First-principles data

Within r2SCAN, Mo2Ti3WC6(100) surface [C2/m] (thickness t = 9.2 Å) is found to have an average nearest-neighbor distance of 2.076 Å, an extent of the slab's atomic coordinates along the surface normal of 7.704 Å and a min. internuclear distance of 2.008 Å.